Computed values

We ran ωB97X-D3(BJ) on the transition state of the gas-phase reaction Mo(MeCp)(CO)(NO) + Si(CH3)(OSiH3)3 → Mo(Si(OSiH3)3)(MeCp)(CH3)(CO)(NO) (singlet path; second reactant: a molecular model of a methyl; surface modeled: a low-k organosilicate) and found that its magnitude of the imaginary frequency is 185 cm-1 and its total Hirshfeld charge on the first reactant's atoms is 0.11 e.

We ran ωB97X-D3(BJ) on the transition state of the gas-phase protolysis NiCp(NO) + HCl → NiCl(NO) + CpH (singlet path) (remark: spin-contaminated) and found that its magnitude of the imaginary frequency is 98 cm-1, its total Hirshfeld charge on the first reactant's atoms is -0.06 e and its magnitude of the net spin population on the first reactant's atoms is 0.01.

We ran ωB97X-D3(BJ) on the transition state of the gas-phase ligand exchange MoO2(acac)2 + Al(CH3)2Cl → MoO2(acac)Cl + Al(acac)(CH3)2 (singlet path; acac: acetylacetonate) and found that its magnitude of the imaginary frequency is 55 cm-1 and its total Hirshfeld charge on the first reactant's atoms is 0.21 e.

We ran ωB97X-D3(BJ) on the transition state for the gas-phase protolysis reaction MoOCl2I2 + HI → MoOClI3 + HCl (via the spin-singlet route) and found that its magnitude of the imaginary frequency is 341 cm-1 and its total Hirshfeld charge on the first reactant's atoms is -0.11 e.

We ran ωB97X-D3(BJ) on the transition structure for formation of Nb(CH3)4F and Al(CH3)2F via gas-phase ligand exchange of Nb(CH3)3F2 with Al(CH3)3 (singlet channel, step 2 out of 2) and found that its magnitude of the imaginary frequency is 46 cm-1 and its total Hirshfeld charge on the first reactant's atoms is -0.09 e.

We ran ωB97X-D3(BJ) on the transition structure for formation of ZnHCl and SiCl(CH3)3 via gas-phase ligand exchange of ZnCl2 with SiH(CH3)3 (via the spin-singlet route) and found that its magnitude of the imaginary frequency is 193 cm-1, its Zn-Si distance (additional bond between the two reactants) is 2.94 Å, its Zn-Si Mayer bond order (additional bond between the two reactants) is 0.18 and its total Hirshfeld charge on the first reactant's atoms is -0.07 e.

We ran B3LYP-D4/C-PCM on the second transition state in the aqueous cleavage of the Si-N bond of Si(NHSiH3)3-NH2 (a cluster model of silicon nitride) by HO2⁻ (keeping its O-O bond) (3 further explicit waters, etchant at 1 mol/L, associative path; at this point: H transfer) and found that its magnitude of the imaginary frequency is 1012 cm-1.

We ran ωB97X-D3(BJ) on the Ga(CH3)3 + F → Ga(CH2)(CH3)2 + HF abstraction transition state in the gas phase (on the doublet potential energy surface) and found that its magnitude of the imaginary frequency is 778 cm-1, its Ga-F distance (additional bond between the two reactants) is 2.10 Å, its Ga-F Mayer bond order (additional bond between the two reactants) is 0.38, its total Hirshfeld charge on the first reactant's atoms is 0.22 e and its net spin population on the first reactant's atoms is 0.95.

When the transition state for the gas-phase protolysis reaction SiHCl2N(CH3)2 + HCl → SiCl3N(CH3)2 + H2 (via the spin-singlet route) is calculated with ωB97X-D3(BJ), the magnitude of the imaginary frequency is 785 cm-1, the Si-H distance (additional bond between the two reactants) is 1.82 Å, the Si-H Mayer bond order (additional bond between the two reactants) is 0.20 and the total Hirshfeld charge on the first reactant's atoms is 0.18 e.

When the transition state of the gas-phase silylation MoO2F2 + Si2Cl6 → MoO2(SiCl3)F + SiCl3F (singlet path) is calculated with ωB97X-D3(BJ), the magnitude of the imaginary frequency is 90 cm-1, the Mo-Si distance (additional bond between the two reactants) is 2.77 Å, the Mo-Si Mayer bond order (additional bond between the two reactants) is 0.30, the Mo-Cl distance (additional bond between the two reactants) is 2.79 Å, the Mo-Cl Mayer bond order (additional bond between the two reactants) is 0.31 and the total Hirshfeld charge on the first reactant's atoms is -0.08 e.

We ran ωB97X-D3(BJ) on the transition structure for formation of InClF2 and SiCl3F via gas-phase ligand exchange of InF3 with SiCl4 (via the spin-singlet route) and found that its magnitude of the imaginary frequency is 124 cm-1 and its total Hirshfeld charge on the first reactant's atoms is -0.13 e.

We ran ωB97X-D3(BJ) on the transition state for the gas-phase protolysis reaction YCl3 + HCOOH → Y(HCOO)Cl2 + HCl (via the spin-singlet route) and found that its magnitude of the imaginary frequency is 249 cm-1 and its total Hirshfeld charge on the first reactant's atoms is 0.06 e.

When the transition state of the gas-phase protolysis Ru(CH3)Cp(CO)2 + CH3OH → Ru(CH3O)Cp(CO)2 + CH4 (singlet channel, step 2 out of 2) is calculated with ωB97X-D3(BJ), the magnitude of the imaginary frequency is 58 cm-1, the C-O distance (additional bond between the two reactants) is 1.41 Å, the C-O Mayer bond order (additional bond between the two reactants) is 0.77 and the total Hirshfeld charge on the first reactant's atoms is -0.02 e.

When the activated complex of the gas-phase reaction in which SiHCl3 silylates SiF4 to yield SiCl3SiF3 and HF (via the spin-singlet route) is calculated with ωB97X-D3(BJ), the magnitude of the imaginary frequency is 1112 cm-1, the Si-H distance (additional bond between the two reactants) is 1.76 Å, the Si-H Mayer bond order (additional bond between the two reactants) is 0.21 and the total Hirshfeld charge on the first reactant's atoms is -0.14 e.

We ran ωB97X-D3(BJ) on the transition state of the gas-phase abstraction Rh(EtCp)(cod) + H → Rh(cyclo[C(CHCH3)CHCHCHCH])(cod) + H2 (doublet path; cod: 1,5-cyclooctadiene) and found that its magnitude of the imaginary frequency is 1367 cm-1, its total Hirshfeld charge on the first reactant's atoms is 0.04 e and its net spin population on the first reactant's atoms is 0.50.

We ran ωB97X-D3(BJ) on the transition state of the gas-phase abstraction MoH2(EtCp)2 + H → MoH2(cyclo[C(CHCH3)CHCHCHCH])(EtCp) + H2 (on the doublet potential energy surface) and found that its magnitude of the imaginary frequency is 1400 cm-1, its total Hirshfeld charge on the first reactant's atoms is 0.02 e and its net spin population on the first reactant's atoms is 0.57.

We ran ωB97X-D3(BJ) on the transition state for the gas-phase protolysis reaction SiHCl(NH2)2 + NH3 → SiH(NH2)3 + HCl (singlet channel, step 2 out of 2) and found that its magnitude of the imaginary frequency is 494 cm-1 and its total Hirshfeld charge on the first reactant's atoms is -0.18 e.

We ran B3LYP-D4/C-PCM on transition state 1 for breaking the Ta–O bond of the Ta2O5 model cluster TaO(OH)2–OTaO(OH)2 by H2O2 in aqueous solution, with the O–O bond of H2O2 staying intact (3 further explicit waters, etchant at 1 mol/L, a path on which the metal first binds the new group; at this point: Ta-O forms) and found that its magnitude of the imaginary frequency is 116 cm-1.

When the transition state of the gas-phase ligand exchange Nb(CH3)3Cl2 + BH3 → NbH(CH3)2Cl2 + BH2CH3 (singlet path) is calculated with ωB97X-D3(BJ), the magnitude of the imaginary frequency is 109 cm-1 and the total Hirshfeld charge on the first reactant's atoms is 0.08 e.

When the transition state of the gas-phase abstraction Cu(P(CH3)3)(acac) + OH → Cu(P(CH2)(CH3)2)(acac) + H2O (doublet path; acac: acetylacetonate) is calculated with ωB97X-D3(BJ), the magnitude of the imaginary frequency is 279 cm-1, the Cu-O distance (additional bond between the two reactants) is 2.18 Å, the Cu-O Mayer bond order (additional bond between the two reactants) is 0.30, the total Hirshfeld charge on the first reactant's atoms is 0.11 e and the net spin population on the first reactant's atoms is 0.96.

We ran B3LYP-D4/C-PCM on the second transition state in the aqueous cleavage of the In-O bond of [In(OH)3-OSi(OH)3]⁻ (a cluster model of a silicate of In) by H2O2 (keeping its O-O bond) (3 further explicit waters, etchant at 1 mol/L, a path on which the metal first binds the new group; at this point: 2 H transfers) and found that its magnitude of the imaginary frequency is 1106 cm-1.

When the activated complex of the gas-phase reaction in which Si2Cl6 silylates InF3 to yield In(SiCl3)F2 and SiCl3F (via the spin-singlet route) is calculated with ωB97X-D3(BJ), the magnitude of the imaginary frequency is 139 cm-1, the In-Cl distance (additional bond between the two reactants) is 2.36 Å, the In-Cl Mayer bond order (additional bond between the two reactants) is 0.76 and the total Hirshfeld charge on the first reactant's atoms is -0.03 e.